{"formula": "amorphous InGaZnO₄ (a-InGaZnO₄)", "case": "In atom (bonded to 5 O; 2.52 Å from the defect) at interstitial H (charge +1; as a hydroxyl; nearest metals In at 2.3 Å, Ga at 2.4 Å, In at 2.5 Å, Ga at 2.6 Å and Ga at 2.9 Å)", "xc": "HSE06 on r2SCAN geometries", "remark": "such values missed their lab check, which had only other elements; a learned potential made the glass", "¹¹⁵In quadrupolar coupling constant C_Q [MHz]": 104}
{"formula": "amorphous In₂O₃ (a-In₂O₃)", "case": "In atom (with a share of the trapped electrons; neighbours O at 2.08, 2.09, 2.27 and 2.31 Å; nearest metal In at 2.83 Å; 2.79 Å from the defect) at interstitial H (charge -1; as a hydroxyl; nearest metals In at 2.6 Å, In at 2.7 Å, In at 2.8 Å, In at 2.8 Å and In at 3.1 Å)", "xc": "r²SCAN", "remark": "such values missed their lab check, which had only other elements; a learned potential made the glass; it may ionize in a larger cell; metals trap two of the electrons, and in HSE06 such forms are almost never as stable as charge +1; includes a lasting rearrangement of the glass", "¹¹⁵In quadrupolar coupling constant C_Q [MHz]": 311, "EFG tensor asymmetry": 0.79}
{"formula": "amorphous indium gallium zinc oxide with an atomic ratio of In:Ga:Zn = 4:2:3", "case": "In atom (bonded to 6 O; 2.60 Å from the defect) at interstitial H (charge -1; as a hydroxyl; nearest metals In at 2.6 Å, In at 2.8 Å, Zn at 2.8 Å, In at 2.9 Å and Zn at 3.0 Å)", "xc": "LAK on r2SCAN geometries", "remark": "such values missed their lab check, which had only other elements; a learned potential made the glass; it may ionize in a larger cell; metals trap two of the electrons, and in HSE06 such forms are almost never as stable as charge +1", "¹¹⁵In quadrupolar coupling constant C_Q [MHz]": 194}
{"formula": "a-InZnO (In:Zn = 2:1)", "case": "In atom (bonded to 5 O at 2.01 to 2.27 Å), defect-free, quenched sample 1", "xc": "LAK on r2SCAN geometries", "remark": "such values missed their lab check, which had only other elements; a learned potential made the glass", "¹¹⁵In quadrupolar coupling constant C_Q [MHz]": -255}
{"formula": "amorphous indium gallium zinc oxide with an atomic ratio of In:Ga:Zn = 4:1:1", "case": "In atom (bonded to 5 O and 1 H; to 6 O without the defect; 1.89 Å from the defect) at an O vacancy holding one H (charge -1; as H on metal; the missing O was bonded to 3 In and 1 Ga; nearest metals In at 1.6 Å, In at 1.7 Å, In at 2.5 Å, In at 3.3 Å and In at 3.4 Å)", "xc": "LAK on r2SCAN geometries", "remark": "such values missed their lab check, which had only other elements; a learned potential made the glass; it may ionize in a larger cell; metals trap two of the electrons, and in HSE06 such forms are almost never as stable as charge +1", "¹¹⁵In quadrupolar coupling constant C_Q [MHz]": 122}
{"formula": "a-InZnO (In:Zn = 5:1)", "case": "In atom (bonded to 6 O; 3.99 Å from the defect) at an O vacancy holding one H (charge +1; as H on metal; the missing O was bonded to 4 In; nearest metals In at 2.2 Å, In at 2.3 Å, In at 2.5 Å, In at 2.7 Å and Zn at 2.9 Å)", "xc": "HSE06 on r2SCAN geometries", "remark": "such values missed their lab check, which had only other elements; a learned potential made the glass", "¹¹⁵In quadrupolar coupling constant C_Q [MHz]": -109}
{"formula": "a-InGaO (In:Ga = 1:1)", "case": "In atom (neighbours O at 2.04, 2.07, 2.10, 2.16 and 2.27 Å; nearest metal In at 3.09 Å; 3.1 Å from the defect) at interstitial H (charge +1; as a hydroxyl; nearest metals Ga at 2.4 Å, In at 2.7 Å, Ga at 2.8 Å, In at 2.9 Å and In at 3.1 Å)", "xc": "r²SCAN", "remark": "such values missed their lab check, which had only other elements; a learned potential made the glass; includes a lasting rearrangement of the glass", "¹¹⁵In quadrupolar coupling constant C_Q [MHz]": -318, "EFG tensor asymmetry": 0.46}
{"formula": "amorphous In-Ga-Zn oxide (In:Ga:Zn = 3:1:1)", "case": "In atom (neighbours O at 2.02, 2.11, 2.19 and 2.19 Å; H at 1.91 Å; nearest metal In at 3.04 Å; 1.91 Å from the defect) at interstitial H (charge -1; as H on metal; nearest metals In at 1.9 Å, In at 1.9 Å, Ga at 2.7 Å, Zn at 3.0 Å and Zn at 3.0 Å)", "xc": "LAK on r2SCAN geometries", "remark": "such values missed their lab check, which had only other elements; a learned potential made the glass; usually not the lowest form at this charge; includes a lasting rearrangement of the glass", "¹¹⁵In quadrupolar coupling constant C_Q [MHz]": -236, "EFG tensor asymmetry": 0.74}
{"formula": "amorphous indium gallium zinc oxide with an atomic ratio of In:Ga:Zn = 2:1:1", "case": "In atom (bonded to 6 O; 3.66 Å from the defect) at interstitial H (charge +1; as a hydroxyl; nearest metals Zn at 2.4 Å, Ga at 2.5 Å, In at 2.7 Å, Zn at 2.8 Å and Ga at 3.1 Å)", "xc": "LAK on r2SCAN geometries", "remark": "such values missed their lab check, which had only other elements; a learned potential made the glass", "¹¹⁵In quadrupolar coupling constant C_Q [MHz]": 202}
{"formula": "amorphous indium gallium zinc oxide with an atomic ratio of In:Ga:Zn = 10:1:1", "case": "In atom (bonded to 6 O; 2.59 Å from the defect) at an O vacancy holding one H (charge +1; as H on metal; the missing O was bonded to 4 In; nearest metals In at 2.1 Å, In at 2.2 Å, In at 2.3 Å, In at 2.6 Å and In at 3.5 Å)", "xc": "LAK on r2SCAN geometries", "remark": "such values missed their lab check, which had only other elements; a learned potential made the glass", "¹¹⁵In quadrupolar coupling constant C_Q [MHz]": 232}
{"formula": "amorphous In-Zn oxide (In:Zn = 1:1)", "case": "In atom (bonded to 6 O; 3.18 Å from the defect) at interstitial H (charge -1; as H on metal; nearest metals In at 1.8 Å, Zn at 2.3 Å, Zn at 2.6 Å, Zn at 2.7 Å and In at 3.2 Å)", "xc": "LAK on r2SCAN geometries", "remark": "such values missed their lab check, which had only other elements; a learned potential made the glass; usually not the lowest form at this charge", "¹¹⁵In quadrupolar coupling constant C_Q [MHz]": -116}
{"formula": "amorphous In-Ga-Zn oxide (In:Ga:Zn = 1:2:1)", "case": "In atom (bonded to 5 O; to 4 O without the defect; 3.36 Å from the defect) at interstitial H (charge -1; as H on metal; nearest metals In at 1.8 Å, In at 2.6 Å, In at 3.2 Å, In at 3.4 Å and Ga at 3.4 Å)", "xc": "r²SCAN", "remark": "such values missed their lab check, which had only other elements; a learned potential made the glass; usually not the lowest form at this charge", "¹¹⁵In quadrupolar coupling constant C_Q [MHz]": -328, "EFG tensor asymmetry": 0.79}
{"formula": "a-InGaO (In:Ga = 3:1)", "case": "In atom (bonded to 6 O at 2.11 to 2.43 Å), defect-free, quenched sample 3", "xc": "r²SCAN", "remark": "such values missed their lab check, which had only other elements; a learned potential made the glass", "¹¹⁵In quadrupolar coupling constant C_Q [MHz]": 223, "EFG tensor asymmetry": 0.51}
{"formula": "amorphous In-Ga-Zn oxide (In:Ga:Zn = 5:1:3)", "case": "In atom (bonded to 5 O; 3.45 Å from the defect) at interstitial H (charge -1; as H on metal; nearest metals In at 1.8 Å, Ga at 2.0 Å, Ga at 2.6 Å, Zn at 2.8 Å and In at 3.4 Å)", "xc": "HSE06 on r2SCAN geometries", "remark": "such values missed their lab check, which had only other elements; a learned potential made the glass; usually not the lowest form at this charge; the sign means little, as η is near 1", "¹¹⁵In quadrupolar coupling constant C_Q [MHz]": -157}
{"formula": "amorphous indium gallium zinc oxide with an atomic ratio of In:Ga:Zn = 1:1:2", "case": "In atom (bonded to 6 O at 2.03 to 2.44 Å), defect-free, quenched sample 5", "xc": "LAK on r2SCAN geometries", "remark": "such values missed their lab check, which had only other elements; a learned potential made the glass", "¹¹⁵In quadrupolar coupling constant C_Q [MHz]": 316}
{"formula": "amorphous In-Ga-Zn oxide (In:Ga:Zn = 1:1:4)", "case": "In atom (bonded to 5 O at 2.07 to 2.21 Å), defect-free, quenched sample 2", "xc": "HSE06 on r2SCAN geometries", "remark": "such values missed their lab check, which had only other elements; a learned potential made the glass", "¹¹⁵In quadrupolar coupling constant C_Q [MHz]": -235}